Calculated properties

Compound; Symmetry; System; Theory; Remark; Result
hexagonal La2O3; P-3m1; In on La's site; HSE; this charge state isn't settled; "dNN(In–O) at q = +3 2.18 Å; magnitude of the In displacement from its lattice site for defect charge +3 0.52 Å"
Cu(100) (clean surface); -; C atom (bonded to 3 C and Ru) of intact adsorbed Ru(EtCp)2, surface concentration Γ = 0.99 nm⁻²; RPBE ΔSCF on r2SCAN+rVV10 geometries; "not checked against measurements; partly dissociated, with a bond stretched by over 18%"; core-level C 1s binding-energy shift (relative to C bonded to 3 C and Ru in gaseous Ru(EtCp)2, after adding the adsorbate-free surface's work function) -0.64 eV
rutile TiO2; #136; V_O-H_i pair, charge +1, atom: O with 3 Ti at 1.84 to 2.01 Å, 3.9 Å from the defect; r2SCAN ΔSCF; "such values missed their lab check; the H fills the vacancy"; "O 1s core-electron binding energy shift (ΔCEBE) relative to the pristine lattice 0.22 eV; O 1s initial-state CLS vs. defect-free bulk 0.19 eV; final-state relaxation contribution to the O 1s BE shift from the perfect-lattice value 0.03 eV"
hafnium nitride (HfN); #225; freestanding nanowire (growth direction [100], diameter 0.76 nm), wire stoichiometry Hf9N9, 18 atoms in the 1D unit cell, temperature 300 K, axial current flow; RPBE on rescaled r2SCAN geometries; not checked against measurements; "conductance in the ballistic limit 6.22 G₀; area-normalized ballistic conductance 1.03 ×10¹⁵ S/m²; area-normalized ballistic conductance relative to bulk 0.991; bulk-normalized conductivity (CRTA, same τ as bulk) 0.815"